Computed values

the gas-phase ion-pair formation e⁻ + Ir(EtCp)(C2H4) → Ir(C2H4)⁺ + EtCp⁻ + e⁻ by B2GP-PLYP-D3(BJ)//ωB97X-D3(BJ) (remark: not checked against measurements) => thermochemical onset at 0 K 10.12 eV
the gas-phase dissociative ionization e⁻ + Ru(CO)4(PMe3) → Ru(CO)3(PMe3) + CO⁺ + 2 e⁻ by r²SCAN-D4//ωB97X-D3(BJ) (remark: not checked against measurements) => thermochemical onset at 0 K 15.50 eV
SeO2(OH)⁺ + OH⁻ channel in the electron-impact ion-pair dissociation of gas-phase SeO2(OH)2 by CCSD(T)//ωB97X-D3(BJ) (remark: not checked against measurements) => thermochemical onset at 0 K 11.37 eV
gas-phase dissociative ionization e⁻ + Ni(NMe2)2 → Ni(NMe2) + NMe2⁺ + 2 e⁻ by B2GP-PLYP-D3(BJ)//ωB97X-D3(BJ) (remark: not checked against measurements; a ground state's spin is unsure; spin-contaminated; an electronic state is unsure; the ion is taken intact, though it has a lower isomer) => thermochemical onset at 0 K 12.11 eV